[mBJ] YLaO3 (C2/m), -3% biaxial strain in the (001) plane, other dimensions held: effective mass of electrons = 2.27 m_e
[rev-vdW-DF2] ordered W0.5Mo0.5O3 (P21/m), +0.75% biaxial strain in the (001) plane: effective mass of electrons = 0.58 m_e